AlPtV (F-43m) was studied in DFT-PBEsol, where its net spin moment equals 0.00 μ_B/atom.